monoclinic LiS8 (C2/m, No. 12) by HSE06+D3(BJ) => D(E) averaged from about 0.4 eV below to about 0.4 eV above E_F 0.200 states/eV per atom
monoclinic InBiO2 (C2/m, No. 12) by HLE17 => D(E) averaged from about 0.4 eV below to about 0.4 eV above E_F 0.140 states/eV per atom
rhombohedral Cd5Sn3Se8 (R-3m, No. 166), +3% biaxial strain in the (0001) plane, other dimensions held by DFT-LDA => D(E) averaged from about 0.4 eV below to about 0.4 eV above E_F 0.146 states/eV per atom, strain energy 19.75 meV per atom, average in-plane stress (tensile positive) 4.198 GPa
monoclinic RhCuTe4 (P2/m, No. 10) by r2SCAN meta-GGA => D(E) averaged from about 0.4 eV below to about 0.4 eV above E_F 0.326 states/eV per atom, ω_max(Γ) of the simulation cell 224.2 cm⁻¹